Calculations on the Langmuir–Hinshelwood step N2H4* + Br* → NH2NH* + HBr* on the (110) surface of Mo precovered with 5.3 Br per nm² (cell cross-section 1.12 nm^2) with harmonic transition-state theory on RPBE//rev-vdW-DF2 (remark: the layer rearranges into a higher form than its reference, and a lower one may exist) yield a log10(k_rev/s⁻¹) at 300 °C, per site at unit coverages of 6.3.
With B3LYP-D4/C-PCM, we obtain for the second intermediate in the aqueous cleavage of the Si-Si bond of Si(SiH3)(PH2)(OH)-SiH3 (a cluster model of silicon with phosphorus) by OH⁻ (3 further explicit waters, etchant at 1 mol/L, associative path; at this point: with the bond broken and a new group on the center) a length of the Si–Si bond to the leaving group of 4.168 Å.
Calculations on the reaction O-H* + O-AlCl2* → (O)2AlCl* + HCl (later ligand exchange; following O-H* + AlCl3 → O-AlCl2* + HCl; the grafted Al is bonded to one O and one OH of the surface) on α-cristobalite SiO2(101) with 4.9 Q3 silanols (single Si-OH) per nm² (periodic surface cell, 1.63 nm²) with RPBE//r2SCAN+rVV10 (remark: r2SCAN+rVV10 missed its lab check on barriers; a lower path may exist) yield a forward reaction barrier, Ea,fwd of 1.09 eV, a backward barrier from the adsorbed products of 0.04 eV and an overall kinetic barrier for reaction and desorption (largest cumulative climb between any state and a later one) of 1.09 eV.
With r2SCAN+rVV10, we obtain for a free-standing (010) slab of antipolar orthorhombic (Pbca) ZrO2 with 6 cation layers (Miller indices referred to a 10.1 × 5.3 × 5.1 Å cell, under +3% biaxial strain, clean surfaces) (remark: not checked against measurements; it may have no barrier to the lower form; only metastable) an eff. coordination no., cation layer 1 from the surface, avg. of both faces of 4.9, an eff. coordination no., cation layer 2 from the surface, avg. of both faces of 6.5 and an eff. coordination no., cation layer 3 from the surface, avg. of both faces of 6.6.
Calculations on Al substituting for Ga adjacent to Hf substituting for In (Al_{Ga}–Hf_{In}) in InGaZnO4 (IGZO) [P2/m] (Ga and Zn ordered in rows, charge +1, on the In site with 6 O at 2.17 to 2.23 Å, atom: O with 1 Al at 1.81 Å, 2 Zn at 2.01 to 2.02 Å and 1 Hf at 2.34 Å, 1.8 Å from the defect) with DFT (r2SCAN) yield a ground-state Bader charge of O of -1.45 e and a Bader charge difference Δq of O (defective minus pristine crystal) of -0.15 e.
With PBEsol (partly with r2SCAN force constants) + T-matrix and Boltzmann transport, we obtain for Y substituting for Ga (Y_{Ga}) in wurtzite gallium nitride (defect charge q = 0, orientation-averaged) (remark: the same calculation in r2SCAN missed its lab check; from a small supercell, whose images affect the defect strongly) a kL (300 K, defect conc. 1e17 cm⁻³) of 224 W/(m·K), a 300 K lattice thermal conductivity at a defect density of 1E18 cm-3 of 221 W/(m·K), a lattice heat conductivity for 1 × 10¹⁹ defects per cubic centimeter at 300 K of 196 W/(m·K), a κ_latt(300 K) at a defect concentration of 1×10²⁰ cm⁻³ of 120 W/(m·K) and a κ_lat(300 K) at a defect concentration of 1×10²¹ cm⁻³ of 42.8 W/(m·K).
With r2SCAN+rVV10, we obtain for tricarbonyl(2,3-dimethylbutadiene)ruthenium adsorbed on Si(100)-(2×1), with one Cl on each dimer atom (molecular adsorption, coverage 0.85 nm⁻²) a slab deformation energy of 0.00 eV, a deformation energy of the adsorbate of 0.00 eV, an adsorbate-slab interaction energy, excluding deformation energies of -0.50 eV and an E_ads,nl (nonlocal dispersion part of the adsorption energy) of -0.38 eV.
Calculations on antipolar o-Hf0.5Zr0.5O2 (Pbca) with 3.12% Ca cation substitution compensated by 1.56% vacancies on the O sublattice (0 GPa, Zr16Hf15CaO63 quasirandom supercell, single configuration) with DFT (LDA) (remark: not checked against measurements) yield a shortest pseudocubic lattice parameter of 4.972 Å, a middle pseudocubic lattice parameter of 5.038 Å and a largest of the three pseudocubic cell lengths of 5.199 Å.
Calculations on a Si monovacancy (V_{Si}) in HfSi2 (hafnium disilicide) [Cmcm] with PBEsol + transition-state theory with r2SCAN vibrations (remark: the same calculation in r2SCAN missed its lab check on diffusion in compounds) yield a log₁₀ of the defect's own diffusivity parallel to a (cm²/s, not multiplied by defect concentration) at 300 °C of -12.7.
With PBE0-D3(BJ), we obtain for gaseous GeMe3(iPr-amd) (iPr-amd: N,N'-diisopropylacetamidinato) a shortest Ge–C bond distance between the central atom and a ligand of 1.945 Å, a longest center-to-ligand Ge-C distance of 1.962 Å, a shortest Ge–N bond distance between the central atom and a ligand of 1.900 Å, a longest center-to-ligand Ge-N distance of 2.714 Å, an IAO charge on the central Ge of 1.10 e and a Bader partial charge on the Ge centre of 1.76 e.
Calculations on one Rh atom adsorbed on (2×1)-O/W(110) with 1/2 ML O at 3-fold hollow sites (reactive adsorption included) with RPBE (remark: the same calculation in r2SCAN+rVV10 missed its lab check; it reacts with the surface, and a lower structure may well be missing) yield an atomic binding energy to the surface, referenced to the atom in vacuum (positive if bound) of 4.48 eV.
With DFT (r2SCAN), we obtain for a Ga atom (bonded to 5 O; 3.44 Å from the defect) at an O vacancy (charge +2; the missing O was bonded to 1 In and 2 Ga; nearest metals Ga at 2.1 Å, In at 2.3 Å, Ga at 2.8 Å, In at 3.4 Å and Ga at 3.4 Å) in a-InGaO (In:Ga = 3:1) (remark: such values missed their lab check; a learned potential made the glass; includes a lasting rearrangement of the glass) a ⁷¹Ga quadrupolar coupling constant C_Q of 14.8 MHz and an EFG tensor asymmetry of 0.72.
Calculations on Cr substituting for Hf (Cr_{Hf}) in monoclinic hafnium oxide [P21/c] (charge -1, spin 3/2, about C1 symmetry, nucleus: Hf with 7 O at 2.04 to 2.27 Å, 3.29 Å from the atom with the most spin) with r2SCAN on HSE06 geometries yield a site spin magnetisation (Voronoi-cell integration) of 0.005 electrons.
Calculations on benzotriazole adsorbed on bare CoSi2(111), ending in a Si-Co-Si trilayer (molecular adsorption, coverage 0.91 nm⁻²) with r2SCAN+rVV10 in VASP (remark: not checked against measurements) yield an electronic adsorption energy ΔE_ads, exothermic negative of -1.55 eV.
Calculations on the reaction SiHI* → SiI* + H* on Co/Si-terminated CoSi(100) with rev-vdW-DF2 (remark: this method missed its lab check; a bond is so stretched that an adsorbate may be little more than its pieces) yield a forward barrier Ea,fwd, referenced to the adsorbed reactant of 0.09 eV.
With r2SCAN + T-matrix and Boltzmann transport, we obtain for Rh on a lattice site (Rh_{C}) in cubic diamond (carbon) (+1 charge state, 1 × 10²⁰ defects per cm³, excluding phonon scattering by free carriers) (remark: this method missed its lab check on dopants that give free carriers) a mean phonon-defect scattering rate at 4 THz (mass perturbation only) of 4.1 ns⁻¹, a mean phonon-defect scattering rate at 6 THz (mass perturbation only) of 54 ns⁻¹, a mean phonon-defect scattering rate at 8 THz (mass perturbation only) of 790 ns⁻¹, a mean phonon-defect scattering rate at 12 THz (mass perturbation only) of 130 ns⁻¹, a mean phonon-defect scattering rate at 16 THz (mass perturbation only) of 63 ns⁻¹ and a mean phonon-defect scattering rate at 24 THz (mass perturbation only) of 76 ns⁻¹.
Calculations on gaseous Ge(SiH3)2 (name: bis(silyl)germanium) with ωB97M-V//ωB97X-D3(BJ) yield an E(cation, optimized) − E(cation, neutral geometry) of -0.79 eV and an anion relaxation energy (E_relaxed − E_neutral geometry) of -0.21 eV.
With RPBE, we obtain for the Si vacancy on Si-terminated CsCl-type RuSi(210) (ideal cut, lowest-energy termination) (remark: not checked against measurements; this ideal face wouldn't be stable in equilibrium) a ΔEf^eff vs. stoichiometric bulk at 300 °C of 0.29 eV.
Calculations on an isolated pair of neutral Rh and Re atoms (lowest electronic state found, spin-unrestricted) with scalar-relativistic LDA (remark: unlike r2SCAN's) yield a net number of unpaired electrons at 1.8 Å of 2.
With r2SCAN+rVV10, we obtain for a parallel bilayer of MoSe2 sliding from AbA BcB to AbA CaC stacking (under a vertical pressure of 2 GPa, sites lettered from the bottom, anions in capitals) (remark: this method missed its lab check) a shear domain wall thickness in the FK model of 3.02 nm.
With PBE0-D3(BJ)//ωB97X-D3(BJ), we obtain for the gas-phase ligand exchange Ir(acac)(CO)2 + SiH(CH3)3 → IrH(CO)2 + Si(CH3)3(OC(CH3)(CHC(CH3)(O))) (acac: acetylacetonate) (remark: not checked against measurements) a ΔH of reaction at 298 K of 135.6 kJ mol⁻¹.
With r2SCAN-D4//ωB97X-D3(BJ), we obtain for the gas-phase reaction HN(CH3)2 + SiH(OSiH3)3 → H2 + Si(OSiH3)3(N(CH3)2) (second reactant: a molecular model of a hydride; surface modeled: silica) (remark: not checked against measurements) a ΔH of reaction at 298 K of -71.7 kJ mol⁻¹.
With DFT (r2SCAN), we obtain for a Ga atom (neighbours O at 1.87, 1.91, 1.91 and 2.00 Å; H at 1.74 Å; nearest metal Ga at 2.86 Å; 1.74 Å from the defect) at an O vacancy holding one H (charge +1; as H on metal; the missing O was bonded to 3 Ga; nearest metals Ga at 1.8 Å, Ga at 1.9 Å, Ga at 2.4 Å, Ga at 3.3 Å and Ga at 3.6 Å) in amorphous Ga2O3 (remark: not checked against measurements; a learned potential made the glass; without the cell's charged background, about 0.2 eV higher per unit of positive charge; with the core hole its sign may differ) a Ga 1s binding energy shift in the initial-state approximation, relative to the Ga mean in the pristine film of 0.53 eV and a change in the atom's initial-state Ga 1s binding energy on introducing the defect of 0.67 eV.
With transition-state theory on r2SCAN+rVV10, we obtain for the reaction HfCl4 → HfCl3* + Cl* at a full inhibitor layer of aniline (bound by aniline → C6H6N* + H*; 4.5 per nm²) on bare C54-phase TiSi2(001) (1.57 nm² supercell, gas pressure 10 Pa) (remark: not checked against measurements; from a constrained structure, not a true saddle; the inhibitors move aside, over an unknown barrier; the product can fall back, so it assumes a further step that takes 1 s; the slab has a lower form; the top may be a constrained point on the way into the layer; with estimated vibrations) a log10 of the net rate per site in s⁻¹ at 150 °C, for this reaction in the absence of competing ones of -30.1, a log10 of the net rate per site in s⁻¹ at 250 °C, for this reaction in the absence of competing ones of -27.0 and a log10 of the net rate per site in s⁻¹ at 350 °C, for this reaction in the absence of competing ones of -24.8.
With hybrid DFT (HSE06), we obtain for an O vacancy in amorphous In-Ga-Zn oxide (In:Ga:Zn = 1:1:4) (156-atom sample no. 2, Fermi level at the conduction band minimum, against ½O2) (remark: a learned potential made the glass; not checked against measurements; corrected for the glass's own relaxation) a formation energy at the most stable site in charge state +2 of 1.96 eV.
With r2SCAN+rVV10, we obtain for the antipolar Pbca phase of ZrO2 with 25% Sn substitution on the cation sublattice (0 GPa, Zr24Sn8O64 quasirandom supercell, single configuration) (remark: not checked against measurements) a shortest pseudocubic lattice parameter of 5.023 Å, a middle pseudocubic lattice parameter of 5.077 Å and a largest of the three pseudocubic cell lengths of 5.239 Å.
With r2SCAN+rVV10, we obtain for Ta(NMe2)5 adsorbed on bare Ir(111) (molecular adsorption, coverage 0.98 nm⁻²) (remark: partly dissociated, with a bond stretched by over 18%) a slab deformation energy of 0.85 eV, a deformation energy of the adsorbate of 5.31 eV, an adsorbate-slab interaction energy, excluding deformation energies of -8.19 eV and an E_ads,nl (nonlocal dispersion part of the adsorption energy) of -1.86 eV.
With PBE0-D3(BJ)/SMD//B3LYP-D4, we obtain for aqueous Si-Ge scission with HF2⁻ as the etching species (SiH3-GeH3 cluster for SiGe) (3 added explicit waters, c(etchant) = 1 mol/L, along the associative path) (remark: this method missed its lab check; no saddle was found, so a constrained structure stands in for it) a Gibbs energy of the Si–Ge cleavage transition state (TS2) at 25 °C measured from the reactants at infinite separation of 77.7 kJ mol⁻¹.
With PBE0-D3(BJ)//ωB97X-D3(BJ), we obtain for the gas-phase dissociative ionization e⁻ + GaF3(NHMe2) → GaF3 + HNMe2⁺ + 2 e⁻ (remark: not checked against measurements) a 0 K thermochemical limit for the reaction of 9.84 eV.
Calculations on interstitial tungsten within the layer of free-standing single-layer 2H-WSe2 with r2SCAN+rVV10 (remark: the same atoms are lower as another defect; such values missed their lab check) yield a (+/0) defect level above the top of the valence band of 0.37 eV, a donor ionization energy (+/0) of 1.33 eV, a vacuum-referenced (+1/0) charge transition level of -4.98 eV, an acceptor ionization energy (0/-) of 1.67 eV, a (0/-) defect level below the bottom of the conduction band of 0.03 eV and a vacuum-referenced (0/-1) charge transition level of -3.67 eV.
With scalar-relativistic MP2, we obtain for an isolated pair of neutral Ga and Ag atoms (lowest electronic state found, spin-unrestricted) (remark: unlike r2SCAN's) a net number of unpaired electrons at 1.3 Å of 0.00.
With HSE06 on r2SCAN geometries, we obtain for an O atom (bonded to 4 Zn; 3.03 Å from the defect) at interstitial H (charge -1; as H on metal; nearest metals Zn at 1.6 Å, Zn at 1.9 Å, Ga at 2.2 Å, Ga at 3.0 Å and Ga at 3.1 Å) in a-GaZnO (Ga:Zn = 1:1) (remark: such values missed their lab check; a learned potential made the glass; usually not the lowest form at this charge) a ¹⁷O NMR quadrupolar coupling parameter C_Q of 2.27 MHz.